Calculated properties

AgBSe2 [C2/m] by DFT-PBEsol → density of states within about 0.2 eV of the Fermi energy 0.283 states/eV per atom
AlCuNiTi [F-43m], at 8 GPa by vdW-DF-cx → density of states within about 0.2 eV of the Fermi energy 0.489 states/eV per atom, average Fermi velocity 3.196 10⁵ m/s
MoRuV6 [P4/mmm] by LAK → density of states within about 0.2 eV of the Fermi energy 1.070 states/eV per atom
InGeGaTe3 [I4mm], -1% biaxial strain in the (100) plane by DFT (LDA) (remark: doubtful: the average over energy may be far from the value at the Fermi level itself, and can even change the other way) → density of states within about 0.2 eV of the Fermi energy 0.382 states/eV per atom